BiRhBr<sub>6</sub> (space group C2, #5), nanosheet, 1L nanosheet by HSE06+BSE => binding energy of the lowest zero-momentum exciton 2.209 eV, E<sub>opt</sub> (first bright exciton) 1.957 eV
LaNiBi(110) slab (space group F-43m, #216), 4.7 Å thick by HSE06+BSE (remark: doubtful) => binding energy of the lowest zero-momentum exciton 0.399 eV, E<sub>opt</sub> (first bright exciton) 0.622 eV
SnPt<sub>3</sub>S<sub>8</sub> (space group P2/m, #10), nanosheet, 1L nanosheet by HSE06+BSE => binding energy of the lowest zero-momentum exciton 0.646 eV
Ga2TeS (space group C2/m), sheet, 1 layer by HSE06+BSE => binding energy of the lowest zero-momentum exciton 0.531 eV
PbSnS<sub>2</sub> (space group P2<sub>1</sub>/c, #14), nanosheet, 1L nanosheet by G0W0+BSE => binding energy of the lowest zero-momentum exciton 0.568 eV, E<sub>opt</sub> (first bright exciton) 2.195 eV
BaHfAs<sub>2</sub>O<sub>8</sub> (space group C2/m, #12) by HSE06+BSE => binding energy of the lowest zero-momentum exciton 1.250 eV, E<sub>opt</sub> (first bright exciton) 4.902 eV, index of refraction at 589 nm (excitons included) 1.842
tricalcium tungstate (space group R-3, #148) by HSE06+BSE => binding energy of the lowest zero-momentum exciton 1.456 eV, E<sub>opt</sub> (first bright exciton) 4.053 eV, index of refraction at 589 nm (excitons included) 2.064
Cu<sub>2</sub>ZrS<sub>3</sub>(100) slab (space group C2/m, #12), 9.1 Å thick by HSE06+BSE => binding energy of the lowest zero-momentum exciton 0.694 eV, E<sub>opt</sub> (first bright exciton) 1.422 eV
InGaSSe (space group P3m1, #156), nanosheet, 1L nanosheet by HSE06+BSE => binding energy of the lowest zero-momentum exciton 0.560 eV, E<sub>opt</sub> (first bright exciton) 1.733 eV
KNa<sub>2</sub>YBr<sub>6</sub> (space group R3, #146) by HSE06+BSE => binding energy of the lowest zero-momentum exciton 1.736 eV, E<sub>opt</sub> (first bright exciton) 4.333 eV, index of refraction at 589 nm (excitons included) 1.887